- Y₂Cu₃AuGa₄ (space group P4̄m2): r²SCAN plasma frequency 5.85 eV, Fermi velocity v_F (rms) 7.21 ×10⁵ m/s, ρλ 10.8 ×10⁻¹⁶ Ω m², ħω_p,min 5.43 eV, maximum plasma energy ħω_p 6.05 eV, ρ_0λ along the best axis 9.89 ×10⁻¹⁶ Ω m²
- Cu2ScTe3 (space group C2/m): r2SCAN+rVV10 plasma frequency 2.50 eV, Fermi velocity v_F (rms) 3.95 ×10⁵ m/s, ρλ 32.1 ×10⁻¹⁶ Ω m², ħω_p,min 1.74 eV, maximum plasma energy ħω_p 3.43 eV, ρ_0λ along the best axis 16.7 ×10⁻¹⁶ Ω m²
- Sc₅Fe₂Cu (space group I4/mcm): r²SCAN plasma frequency 1.98 eV, Fermi velocity v_F (rms) 2.03 ×10⁵ m/s, ρλ 27.4 ×10⁻¹⁶ Ω m², ħω_p,min 1.67 eV, maximum plasma energy ħω_p 2.12 eV, ρ_0λ along the best axis 24.1 ×10⁻¹⁶ Ω m²
- LaAgZnAl₂ (space group I4̄m2): r²SCAN plasma frequency 5.36 eV, Fermi velocity v_F (rms) 7.83 ×10⁵ m/s, ρλ 13.9 ×10⁻¹⁶ Ω m², ħω_p,min 5.10 eV, maximum plasma energy ħω_p 5.85 eV, ρ_0λ along the best axis 11.6 ×10⁻¹⁶ Ω m²
- ScRu₂Sn₂ (space group Pmmn): r²SCAN plasma frequency 3.74 eV, Fermi velocity v_F (rms) 4.25 ×10⁵ m/s, ρλ 15.8 ×10⁻¹⁶ Ω m², ħω_p,min 2.82 eV, maximum plasma energy ħω_p 4.26 eV, ρ_0λ along the best axis 12.2 ×10⁻¹⁶ Ω m²
- Y₄Ni₃Cu (space group Pmm2): r²SCAN plasma frequency 4.00 eV, Fermi velocity v_F (rms) 4.23 ×10⁵ m/s, ρλ 14.0 ×10⁻¹⁶ Ω m², ħω_p,min 2.55 eV, maximum plasma energy ħω_p 4.95 eV, ρ_0λ along the best axis 9.34 ×10⁻¹⁶ Ω m²
- Pd2Zn2In (space group P4/mbm): r²SCAN plasma frequency 6.71 eV, Fermi velocity v_F (rms) 9.21 ×10⁵ m/s, ρλ 10.9 ×10⁻¹⁶ Ω m², ħω_p,min 6.29 eV, maximum plasma energy ħω_p 6.91 eV, ρ_0λ along the best axis 10.3 ×10⁻¹⁶ Ω m²
- Ra₂LaIrO₆ (space group Fm3̄m): r²SCAN plasma frequency 1.56 eV, Fermi velocity v_F (rms) 2.10 ×10⁵ m/s, ρλ 45.5 ×10⁻¹⁶ Ω m², spin polarization of the current -100 %
- ScMgIn₂ (space group Cmcm): r²SCAN plasma frequency 4.11 eV, Fermi velocity v_F (rms) 6.52 ×10⁵ m/s, ρλ 20.1 ×10⁻¹⁶ Ω m², ħω_p,min 3.82 eV, maximum plasma energy ħω_p 4.32 eV, ρ_0λ along the best axis 19.3 ×10⁻¹⁶ Ω m²
- Co₃NiGa₄ (space group P4/mmm): r²SCAN plasma frequency 4.14 eV, Fermi velocity v_F (rms) 4.65 ×10⁵ m/s, ρλ 14.7 ×10⁻¹⁶ Ω m², ħω_p,min 4.11 eV, maximum plasma energy ħω_p 4.16 eV, ρ_0λ along the best axis 14.3 ×10⁻¹⁶ Ω m²
- VMn₂NiP₂ (space group Pmc2₁): r²SCAN plasma frequency 0.34 eV, Fermi velocity v_F (rms) 0.79 ×10⁵ m/s, ρλ 370 ×10⁻¹⁶ Ω m², ħω_p,min 0.31 eV, maximum plasma energy ħω_p 0.35 eV, ρ_0λ along the best axis 341 ×10⁻¹⁶ Ω m²
- CaNi₂RhB (space group P4/mmm): r²SCAN plasma frequency 2.41 eV, Fermi velocity v_F (rms) 5.67 ×10⁵ m/s, ρλ 51.6 ×10⁻¹⁶ Ω m², ħω_p,min 2.12 eV, maximum plasma energy ħω_p 2.90 eV, ρ_0λ along the best axis 35.8 ×10⁻¹⁶ Ω m²
- ZrVFe₄ (space group F4̄3m): r²SCAN plasma frequency 3.51 eV, Fermi velocity v_F (rms) 2.48 ×10⁵ m/s, ρλ 11.7 ×10⁻¹⁶ Ω m², spin polarization of the current 48 %
- Zr₆CoAl₂ (space group P6̄2m): r²SCAN plasma frequency 3.54 eV, Fermi velocity v_F (rms) 3.10 ×10⁵ m/s, ρλ 14.0 ×10⁻¹⁶ Ω m², ħω_p,min 2.11 eV, maximum plasma energy ħω_p 5.36 eV, ρ_0λ along the best axis 7.36 ×10⁻¹⁶ Ω m²
- ScNiPtGa (space group P3̄m1): r²SCAN plasma frequency 4.39 eV, Fermi velocity v_F (rms) 4.47 ×10⁵ m/s, ρλ 12.6 ×10⁻¹⁶ Ω m², ħω_p,min 3.33 eV, maximum plasma energy ħω_p 4.84 eV, ρ_0λ along the best axis 10.6 ×10⁻¹⁶ Ω m²
- Ba3Rh4Ga4 (space group I-43m): r²SCAN plasma frequency 2.84 eV, Fermi velocity v_F (rms) 2.93 ×10⁵ m/s, ρλ 20.2 ×10⁻¹⁶ Ω m²
- Fe₃Al₉Si (space group P6₃/mmc): r²SCAN plasma frequency 2.34 eV, Fermi velocity v_F (rms) 2.61 ×10⁵ m/s, ρλ 27.1 ×10⁻¹⁶ Ω m², ħω_p,min 2.19 eV, maximum plasma energy ħω_p 2.41 eV, ρ_0λ along the best axis 26.9 ×10⁻¹⁶ Ω m²
- Sc₂AuC (space group P6₃/mmc): r²SCAN plasma frequency 2.97 eV, Fermi velocity v_F (rms) 3.38 ×10⁵ m/s, ρλ 20.3 ×10⁻¹⁶ Ω m², ħω_p,min 1.63 eV, maximum plasma energy ħω_p 3.45 eV, ρ_0λ along the best axis 15.0 ×10⁻¹⁶ Ω m²
- NiPd2Cu3 (space group P4/mmm): r²SCAN plasma frequency 4.65 eV, Fermi velocity v_F (rms) 4.91 ×10⁵ m/s, ρλ 13.6 ×10⁻¹⁶ Ω m², ħω_p,min 4.46 eV, maximum plasma energy ħω_p 4.74 eV, ρ_0λ along the best axis 12.8 ×10⁻¹⁶ Ω m²
- Sc₆PS₅ (space group C2/m): r²SCAN plasma frequency 4.24 eV, Fermi velocity v_F (rms) 5.35 ×10⁵ m/s, ρλ 15.6 ×10⁻¹⁶ Ω m², ħω_p,min 3.64 eV, maximum plasma energy ħω_p 4.62 eV, ρ_0λ along the best axis 13.5 ×10⁻¹⁶ Ω m²
- Hf₄AuAl₃ (space group Pmm2): r²SCAN plasma frequency 4.15 eV, Fermi velocity v_F (rms) 4.31 ×10⁵ m/s, ρλ 13.2 ×10⁻¹⁶ Ω m², ħω_p,min 2.37 eV, maximum plasma energy ħω_p 5.81 eV, ρ_0λ along the best axis 7.18 ×10⁻¹⁶ Ω m²
- Mg3Cu7Si4 (space group C2/m): r²SCAN plasma frequency 5.16 eV, Fermi velocity v_F (rms) 7.56 ×10⁵ m/s, ρλ 14.7 ×10⁻¹⁶ Ω m², ħω_p,min 4.27 eV, maximum plasma energy ħω_p 6.16 eV, ρ_0λ along the best axis 10.7 ×10⁻¹⁶ Ω m²
- BaLa₂NbN₄ (space group Cmcm): r²SCAN plasma frequency 2.55 eV, Fermi velocity v_F (rms) 3.43 ×10⁵ m/s, ρλ 28.3 ×10⁻¹⁶ Ω m², ħω_p,min 2.02 eV, maximum plasma energy ħω_p 3.08 eV, ρ_0λ along the best axis 19.4 ×10⁻¹⁶ Ω m²
- TiFe₂Ir (space group P4/mmm): r²SCAN plasma frequency 3.76 eV, Fermi velocity v_F (rms) 4.30 ×10⁵ m/s, ρλ 17.0 ×10⁻¹⁶ Ω m², ħω_p,min 3.61 eV, maximum plasma energy ħω_p 3.84 eV, ρ_0λ along the best axis 15.7 ×10⁻¹⁶ Ω m²
- Sc₂VAl₃ (space group R3̄m): r²SCAN plasma frequency 2.63 eV, Fermi velocity v_F (rms) 3.01 ×10⁵ m/s, ρλ 22.7 ×10⁻¹⁶ Ω m², ħω_p,min 1.22 eV, maximum plasma energy ħω_p 3.10 eV, ρ_0λ along the best axis 16.5 ×10⁻¹⁶ Ω m²
- K₄Pa₃PuTe₈ (space group R3̄m): r2SCAN+rVV10 plasma frequency 0.61 eV, Fermi velocity v_F (rms) 0.98 ×10⁵ m/s, ρλ 143 ×10⁻¹⁶ Ω m², ħω_p,min 0.42 eV, maximum plasma energy ħω_p 0.69 eV, ρ_0λ along the best axis 112 ×10⁻¹⁶ Ω m²
- Y2MgZn16 (space group R3m): r²SCAN plasma frequency 4.23 eV, Fermi velocity v_F (rms) 7.11 ×10⁵ m/s, ρλ 20.4 ×10⁻¹⁶ Ω m², ħω_p,min 4.13 eV, maximum plasma energy ħω_p 4.44 eV, ρ_0λ along the best axis 19.6 ×10⁻¹⁶ Ω m²
- VOI2 (space group Immm): r2SCAN+U+rVV10 plasma frequency 1.15 eV, Fermi velocity v_F (rms) 3.77 ×10⁵ m/s, ρλ 153 ×10⁻¹⁶ Ω m², ħω_p,min 0.06 eV, maximum plasma energy ħω_p 1.86 eV, ρ_0λ along the best axis 63.4 ×10⁻¹⁶ Ω m²
- Mn₃AsN (space group I4/mcm): r²SCAN plasma frequency 1.23 eV, Fermi velocity v_F (rms) 3.02 ×10⁵ m/s, ρλ 102 ×10⁻¹⁶ Ω m², ħω_p,min 1.19 eV, maximum plasma energy ħω_p 1.30 eV, ρ_0λ along the best axis 93.0 ×10⁻¹⁶ Ω m²
- Sr₈La (space group I4/mmm): r²SCAN plasma frequency 1.77 eV, Fermi velocity v_F (rms) 2.62 ×10⁵ m/s, ρλ 48.7 ×10⁻¹⁶ Ω m², ħω_p,min 1.74 eV, maximum plasma energy ħω_p 1.83 eV, ρ_0λ along the best axis 44.2 ×10⁻¹⁶ Ω m²
- Tl₃RuBr₂F₆ (space group C2/m): r²SCAN plasma frequency 0.46 eV, Fermi velocity v_F (rms) 1.10 ×10⁵ m/s, ρλ 363 ×10⁻¹⁶ Ω m², ħω_p,min 0.27 eV, maximum plasma energy ħω_p 0.60 eV, ρ_0λ along the best axis 281 ×10⁻¹⁶ Ω m²
- La₂Ir₂In₃ (space group C2/m): r²SCAN plasma frequency 3.69 eV, Fermi velocity v_F (rms) 4.74 ×10⁵ m/s, ρλ 18.4 ×10⁻¹⁶ Ω m², ħω_p,min 2.78 eV, maximum plasma energy ħω_p 4.31 eV, ρ_0λ along the best axis 13.6 ×10⁻¹⁶ Ω m²